Computed values

Q: What does HSE give for K3SbSeS3 (#161)?
A: The computed direct band gap is 3.13 eV, the computed band gap in the presence of spin-orbit coupling is 3.07 eV and the computed direct band gap with SOC is 3.07 eV.

Q: What does HSE give for Na2UF6 (#147)?
A: The computed direct band gap is 3.71 eV.

Task: estimate the r²SCAN+rVV10 result for HgCd4Cl8 (#12).
Answer: computed direct band gap 2.98 eV and computed band gap in the presence of spin-orbit coupling 1.90 eV

Task: estimate the HSE result for Ba6PoO8 (#225).
Answer: computed direct band gap 3.54 eV, computed band gap in the presence of spin-orbit coupling 3.18 eV and computed direct band gap with SOC 3.49 eV